Calculated properties

Calculations on Fe3Rh2 [P4/mmm] with MACE-MPA-0 (machine-learned potential) yield a bulk elastic modulus of 199 GPa.
With SevenNet-0 (machine-learned potential), we obtain for Ti2CoSi2 [P4/mbm] a bulk elastic modulus of 163 GPa.
Calculations on ScAu [Pm-3m] with PET-OMAD-S (machine-learned potential) yield a bulk elastic modulus of 108 GPa.
Calculations on BaSrPb2Se4 [P2/m] with SOGGA yield a bulk elastic modulus of 49 GPa.